formula; system; method; remark; stacking fault energy [mJ/m²]
I2 stacking fault on (0001) in a random wurtzite Al0.833B0.167N alloy; solute atoms not allowed to segregate; r2SCAN; this method missed its lab check; 192